First-principles data

compound; symmetry; case; functional; result
In4BAsP2Sb2; Cm, monoclinic; -; r²SCAN+rVV10; ΔH_mix relative to In4BAs3Sb2 (Cm) and In4BP3Sb2 (Cm) -2.884 meV atom⁻¹
strontium pyroantimonate (Sr2Sb2O7); Imma, orthorhombic; -2.4% biaxial (001) strain at constant perpendicular cell length; r²SCAN; total (electronic + ionic) dielectric constant 12.2
AlSn3Cu2; Fmm2; -; r²SCAN; mean bond length at the Sn site for 15-fold coordination 3.203 Å
Pd2Al; Cmc2_1, orthorhombic; lattice fixed to that of Au2Al; r²SCAN; electronic DOS in a window of about ±0.2 eV centered on the Fermi energy 0.343 states/eV per atom
ScRuNiGa; F-43m, cubic; -; GAM; heat of formation -0.59 eV atom⁻¹
MgZn2Se3; Cm, monoclinic; -; r²SCAN; average electron effective mass 0.15 m₀
GaSF; R3m, rhombohedral; under 6 GPa; DD-RSH-CAM; calculated VBM–CBM gap 5.93 eV
Cs2KRbAg2Sb2; Pm, monoclinic; -; HSE; volume 40.3 Å³ per atom
defect chalcopyrite CdAl2S4; I-4; -; HSE06+BSE; RI at 589 nm (incl. excitons) 2.417
YScGe2O7; C2, monoclinic; -; HSE; "minimum first-shell distance around O 1.742 Å; longest O–neighbour distance in the first coordination sphere 1.760 Å"
Au2In3Sb; P-4m2, tetragonal; -; GGA-PBEsol; "electronic DOS in a window of about ±0.2 eV centered on the Fermi energy 0.400 states/eV per atom; Drude ħω_p (rms average over x, y and z) 5.710 eV; basal-plane Drude plasma energy ħω_p 5.914 eV; Drude ħω_p (c-axis component) 5.276 eV; directionally averaged resistivity–mean free path product 13.55 10⁻¹⁶ Ω m²; basal-plane ρλ 12.58 10⁻¹⁶ Ω m²"
LiZnSO4F; C2/c; -; HSE; "theoretical density 3.353 g/cc; average nearest-neighbour interatomic distance 1.617 Å; unit-cell parameter a 7.238 Å; lattice constant b 7.997 Å; unit-cell edge length c 7.215 Å; β (conventional cell) 117.3 degrees"